SiSn in P-6m2, +0.8% biaxial strain in the (0001) plane
functional: LDA
ΔE vs. the undeformed cell: 1.414 meV per atom
average in-plane stress (σ_xx + σ_yy)/2 (tensile > 0): 1.210 GPa

InGaTe3 in Cmc21, +1.5% uniaxial strain along [100]
functional: rVV10
average volume per atom: 33.6 Å³/atom

Ba2SrCl6 in P-62m
functional: LDA
C13: 34.94 GPa
C33: 67.72 GPa
C44: 24.43 GPa
ν_VRH: 0.309
longitudinal acoustic velocity (polycrystalline average): 4.359 km s⁻¹
polycrystalline shear wave velocity: 2.292 km s⁻¹

BaN3V in Cmcm
functional: HSE06
average volume per atom: 15.4 Å³/atom

C2GaSnZr4 in P-6m2
functional: PBEsol
remark: without LO-TO splitting
maximum zone-center phonon frequency (no LO-TO splitting): 578 1/cm

O2ScTa in R3m
functional: r²SCAN
E_f: -2.21 eV atom⁻¹

Au2FeLa3Ni in Cm
functional: PET-OMat-S (machine-learned potential)
remark: not the ground state
E_f: -0.50 eV atom⁻¹

Ni2RhZr3 in P4/mmm
functional: HSE06
calculated VBM–CBM gap: 0.00 eV

Se2Si in I-42d
functional: PBEsol
orientation-averaged phonon thermal conductivity at 300 K: 4.517 W/m-K
in-plane (⊥ c) lattice thermal conductivity at 300 K: 4.158 W/m-K
c-axis lattice thermal conductivity at 300 K: 5.236 W/m-K
isotopically pure lattice thermal conductivity κ_pure at 300 K, averaged over x, y and z: 4.692 W/m-K

MgZnZr in P4/nmm
functional: PBEsol
remark: without LO-TO splitting
maximum zone-center phonon frequency (no LO-TO splitting): 238 1/cm

CaHOBr in P63mc
functional: MS2
remark: doubtful: it includes the strain energy of another functional's geometry
E_f: -2.10 eV atom⁻¹

MoFe3Si2 in P4/mmm, +1.6% uniaxial strain along [001]
functional: HSE06
near-Fermi-level density of states (DOS, window half-width ≈ 0.2 eV): 0.268 states/eV per atom
ΔE vs. the undeformed cell: 3.761 meV per atom
uniaxial stress (tension positive): 6.832 GPa

CuLaTe2 in P-421m
functional: SCAN0
average volume per atom: 32.4 Å³/atom

NbCoSi in F-43m, +3% uniaxial strain along [111]
functional: HSE06
calculated VBM–CBM gap: 1.56 eV

Au6Nb2Ta in R-3m, P = 4 GPa
functional: r²SCAN
ΔV/V_0: -1.884 %

NiTiZr2 in P4/mmm
functional: SOGGA
E_f: -0.18 eV atom⁻¹

Cu5Ta in P4/mmm
functional: PBEsol
ρλ along the c-axis: 12.39 10⁻¹⁶ Ω m²

Ge2NiPtTi2 in R3m, uniaxial [0001] strain of -2%
functional: DD-r²SCANH
calculated VBM–CBM gap: 1.13 eV

B2 MnPd in Pm-3m
functional: r²SCAN+SOC
remark: not the ground state
calculated VBM–CBM gap: 0.00 eV
observed: MnPd (P4/mmm): band gap 0 eV (metallic, no gap)

HfMgN2 in R-3m, uniaxial [0001] strain of -0.5%
functional: r²SCAN
calculated VBM–CBM gap: 1.65 eV

PbSn2Se3 in P-3m1
functional: PET-OMAD-S (machine-learned potential)
C44: 42.56 GPa
ν_VRH: 0.298
longitudinal acoustic velocity (polycrystalline average): 3.340 km s⁻¹
polycrystalline shear wave velocity: 1.790 km s⁻¹
Debye temperature Θ_D from the average sound velocity: 198.4 K

Co2Si2V in I4/mmm
functional: HSE12s
near-Fermi-level density of states (DOS, window half-width ≈ 0.2 eV): 0.329 states/eV per atom

CuTe2Y in R3m
functional: HSE06+D3(BJ)
E_f: -0.76 eV atom⁻¹

Bi2Se7Sr2 in Imma
functional: SevenNet-0 (machine-learned potential)
compression modulus: 36 GPa